* gas-phase fragmentation of NH2Cl⁺ to Cl⁺ and neutral NH2: ωB97M-V//ωB97X-D3(BJ) (remark: not checked against measurements) reaction energy for dissociation at 0 K 6.07 eV
* gas-phase dissociative electron attachment e⁻ + SiMe2(NMe2)2 → SiMe(NMe2)2⁻ + CH3: B2GP-PLYP-D3(BJ)//ωB97X-D3(BJ) (remark: not checked against measurements) E_th (thermochemical, 0 K) 2.99 eV
* CH3NH on Si-terminated TiSi(210) (b < c < a setting): rev-vdW-DF2 q_ads (Bader) -0.72 e, work-function difference between the surface with and without the adsorbate, one adsorbate per 0.97 nm² -0.60 eV, ω_max of the adsorbate (harmonic) 3339 1/cm
* GeH4 adsorbed on bare rutile SnO2(110), coverage 0.78 per nm², reacted: split into GeH3 (on O) and H (on O), 1 Ge-H bond opened: r2SCAN+rVV10 (remark: not checked against measurements; electrons probably enter the slab's conduction band, so it's sensitive to the cell and method; depends on the slab's thickness; other products may be lower) reactive adsorption energy from the gas (negative if exothermic) -2.38 eV
* CoCl2 (10-14), reaction Co(C2H5)* + Cl* + C2H6(g) → Co(C2H5)2* + HCl(g) at a top Co atom (originally bonded to 5 Cl), 1.49 nm² supercell: HSE06-D3(BJ)//r2SCAN+rVV10 (remark: not checked against measurements; another spin state is close in energy; its electronic state is in doubt) reaction energy of ligand uptake 2.10 eV
* tetragonal (P42/nmc) HfO2 with Al on 12.5% of the cation sites and compensating vacancies on 3.12% of the O sites, with the dopants clustered on neighbouring sites, stress-free, Hf28Al4O62 cell: HSE06 (remark: not checked against measurements; the tetragonal cell is distorted, and is tetragonal only on average) theoretical E_gap (counting any defect levels) 6.11 eV
* ZrN (zirconium nitride) (space group Fm-3m, No. 225), vacancy-mediated migration of Na, at a Zr lattice site with a paired Zr vacancy, rich limits bounded by the pure elements or by spontaneously forming vacancies, no competing compounds included: PBEsol on r2SCAN geometries (remark: the same calculation in r2SCAN missed its lab check; diffusion in real samples may be far faster) diffusion activation energy at the equilibrium vacancy concentration under Zr-rich conditions 6.95 eV, diffusion activation energy at the equilibrium vacancy concentration under N-rich conditions 3.98 eV
* amorphous SiO2 surface with an OH density of 4.1 nm⁻², reaction O-H* + MoCl5 → O-MoCl4* + HCl, 1.45 nm² slab cell, gas phase at 10 Pa: transition-state theory on r2SCAN+rVV10 (remark: this method missed its lab check on sticking probabilities; a lower path may exist; one patch of a glass that a learned potential made; the slab has a lower form) log10 of the net rate per site in s⁻¹ at 150 °C, for this reaction in the absence of competing ones 3.9, log10 of the net rate per site in s⁻¹ at 250 °C, for this reaction in the absence of competing ones 3.1, log10 of the net rate per site in s⁻¹ at 350 °C, for this reaction in the absence of competing ones 2.6, log10 of the net rate per site in s⁻¹ at 450 °C, for this reaction in the absence of competing ones 2.1
* O adsorbed on clean RuAl(110), coverage 4.0 nm⁻², removal of one surface atom as AlO(g), 1.00 nm² supercell: rev-vdW-DF2//r2SCAN+rVV10 (remark: not checked against measurements; an upper bound; r2SCAN+rVV10's magnetism here may be an artefact; this coverage is unstable against its neighbours, or a lower structure was missed) energy cost of removal at the easiest site found, with any ligands abstracted from the surface 6.79 eV
* amorphous In-Ga-Zn oxide (In:Ga:Zn = 3:1:1), O atom (neighbours Zn at 1.96 Å (which has 4 O), Zn at 2.03 Å (4 O), In at 2.22 Å (4 O), In at 2.23 Å (5 O); 2.38 Å from the defect) at interstitial H (charge -1; as H on metal; nearest metals In at 1.9 Å, In at 2.0 Å, In at 2.7 Å, Zn at 2.9 Å and In at 3.2 Å): LAK on r2SCAN geometries (remark: such values missed their lab check; a learned potential made the glass; usually not the lowest form at this charge; includes a lasting rearrangement of the glass) nuclear quadrupole coupling constant C_Q of ¹⁷O -2.65 MHz, asymmetry parameter of the nuclear quadrupole interaction 0.60
* orthorhombic Hf0.5Zr0.5O2(100) on amorphous SiO2, O atom (bonded to 1 Si at 1.63 Å and 1 Zr at 2.02 Å with an angle of 164°; at the interface) in a stack: r2SCAN ΔSCF on HSE06 geometries (remark: atoms' shifts narrowly missed their lab check; one small model of the interface; the alloy is an ordered stand-in) O 1s core-level shift relative to the mean binding energy inside orthorhombic Hf0.5Zr0.5O2 0.45 eV
* ScAl7N8 (space group Cm), As on Sc's site, an ordered alloy: r²SCAN minimum As–N interatomic distance in charge state +2 1.81 Å, magnitude of the As displacement from its lattice site for defect charge +2 0.05 Å, minimum As–N interatomic distance in charge state 0 1.91 Å, magnitude of the As displacement from its lattice site for defect charge 0 0.03 Å, minimum As–N interatomic distance in charge state -2 1.98 Å, magnitude of the As displacement from its lattice site for defect charge -2 0.57 Å
* the gas-phase dissociation HfF4(NH3)⁺ (in loosely held pieces) → HfF3(NH3)⁺ + F: ωB97M-V//ωB97X-D3(BJ) (remark: not checked against measurements) reaction energy for dissociation at 0 K 2.32 eV
* gaseous TiF4(CO), name: carbonyltetrafluorotitanium: ωB97M-V//ωB97X-D3(BJ) (remark: not checked against measurements; probably too low, as the hole spreads too widely) ionization energy without geometry relaxation 14.13 eV
* 4H-silver (space group P6_3/mmc, No. 194), cell and coordinates from the r²SCAN meta-GGA: r2SCAN + Boltzmann transport with a constant mean free path (remark: this method missed its lab check) apparent carrier density 1/(e·abs(⟨R_H⟩)) at 295 K 8.64 ×10²² cm⁻³, Hall mobility μ_H at 295 K per nanometer of mean free path 0.841 cm2/V·s
* Al-terminated CsCl-type NiAl(100) roughened by 0.5 monolayer of its own atoms on random lattice sites, 2-sample average, 131 Å² lateral cell: r²SCAN (remark: not checked against measurements) fraction of reflected electrons with conserved in-plane wavevector 0.15, interband reflection probability of electrons 0.19